Q: What does r2SCAN give for hexagonal intermetallic Cu2ZrSn (P6_3/mmc, no. 194)?
A: The C11 is 209 GPa, the C12 is 127 GPa, the C13 is 76.8 GPa, the C33 is 183 GPa and the C44 is 68.2 GPa.

Task: estimate the r2SCAN result for ScNi7 (Fm-3m).
Answer: C11 243 GPa, C12 149 GPa and C44 113 GPa

Task: estimate the r2SCAN result for SrCu3Ga2 (Cmcm).
Answer: C44 48.5 GPa, C55 30.2 GPa and C66 29.1 GPa

Q: What does r2SCAN+rVV10 give for monoclinic C4H18B12 (C2/c, no. 15)?
A: The C11 is 23.1 GPa, the C12 is 1.7 GPa, the C13 is 7.0 GPa, the C22 is 18.8 GPa, the C23 is 2.2 GPa and the C33 is 17.8 GPa.

Task: estimate the r2SCAN result for V3C2 (R-3c).
Answer: C11 432 GPa, C12 214 GPa, C13 176 GPa, C33 466 GPa, C44 147 GPa and C14 9.1 GPa

Task: estimate the r2SCAN result for Pd2RuF8 (C2/m).
Answer: C11 98.7 GPa, C12 24.5 GPa, C13 28.7 GPa, C22 160 GPa, C23 42.7 GPa and C33 150 GPa

Task: estimate the r2SCAN+rVV10 result for triclinic C20H16Cl2N2O4Zn2 (P-1, no. 2).
Answer: C11 28.0 GPa, C12 28.9 GPa, C13 12.7 GPa, C22 64.7 GPa, C23 24.8 GPa and C33 22.5 GPa

Q: What does r2SCAN give for orthorhombic iron aluminum boride (Fe3Al2B2) (Cmmm, no. 65)?
A: The C44 is 131 GPa, the C55 is 160 GPa and the C66 is 143 GPa.